Computed values

low-cristobalite SiO2(101) (single-silanol coverage: 4.9 nm⁻²), band of the symmetric C-H stretch of CH3 bonded to Si (3 modes per cell) at the reacting site before the step O-SiMe3* + Si2Cl6 → O-Si(SiCl3)Cl2* + SiMe3Cl (earlier: SiMe3(NMe2) binds at O-H and loses NMe2 as HNMe2; SiCl3 = trichlorosilyl), 1.6 nm² cell | rev-vdW-DF2 | mean length of the bonds involved in the stretch: 1.103 Å